Calculated properties

Within HSE, interstitial hydrogen near the interfaces of SiO2 with the two polar faces of GaN (3.4 Å into the amorphous SiO2 from interface 2, the N face, (000-1), of GaN against SiO2, bonded to 1 O at charge +1, bonded to 1 Ga at charge -1, Fermi level at the VBM of GaN, against H2 molecules) (remark: one site in one model; not checked against measurements) is found to have a formation energy (charge +1) of -2.94 eV. Within r²SCAN+rVV10//rev-vdW-DF2, SiI3 adsorbed on the Si-terminated Mo3Si(110) surface (remark: the same calculation in rev-vdW-DF2 missed its lab check) is found to have a formation energy (against HI(g), SiH4(g) and H2(g)) of -4.32 eV. Within HSE, nitrogen incorporated in place of oxygen in an amorphous In-Ga-O network (In-to-Ga ratio of 1 to 2) (on a threefold O site with Ga neighbors at 1.86, 1.87 and 2.06 Å in the pristine host, Fermi energy at the conduction band edge, with respect to ½N2 and ½O2) (remark: a learned potential made the glass; not checked against measurements, and a related check on crystals missed; one site in one model) is found to have a formation energy (charge +1) of 5.86 eV and a formation energy (charge -1) of 3.68 eV. Cp adsorbed on Ir(211) was studied in RPBE//rev-vdW-DF2 (remark: the same calculation in rev-vdW-DF2 missed its lab check), where its formation energy (against CH4(g) and H2(g)) equals 4.92 eV. Within DD-PBE0, an interstitial O2 molecule in amorphous Ga-Zn oxide (Ga:Zn = 1:2) (at a site beside a void where it rests at charge 0 as a triplet O2 molecule, with O bonded to no metal, and O bonded to no metal, Fermi level at the conduction band minimum, against O2 gas) (remark: a learned potential made the glass; not checked against measurements, and a related check on crystals missed; without dispersion; one site in one model; includes a lasting rearrangement of the glass) is found to have a formation energy (charge -2) of -2.20 eV. Within HSE, O vacancy in the vicinity of the a-InGa3Zn2O8/a-Al2O3 interface (at a depth of 1.6 Å in amorphous InGa3Zn2O8 from interface 2, with 1 Ga and 2 Zn nearest neighbors, EF = E_VBM of a-InGa3Zn2O8, relative to molecular O2) (remark: one site in one model; includes a wider rearrangement of the stack; a lower structure may be missing; not checked against measurements) is found to have a formation energy (charge +2) of -3.63 eV. CCHCHCHCHC on Ru(10-11) was studied in optB88-vdW//rev-vdW-DF2 (remark: the same calculation in rev-vdW-DF2 missed its lab check), where its formation energy (against CH4(g) and H2(g)) equals 4.46 eV. Within HISS, interstitial H near the Si4O5N2/Si(001) interface (4.3 Å into the amorphous Si4O5N2 from interface 1, bonded to 1 N at charge +1, bonded to 1 Si at charge -1, Fermi level at the VBM of Si, against H2 molecules) (remark: one site in one model; not checked against measurements) is found to have a formation energy (charge +1) of 0.47 eV, a formation energy (charge 0) of 2.34 eV and a formation energy (charge -1) of 2.13 eV.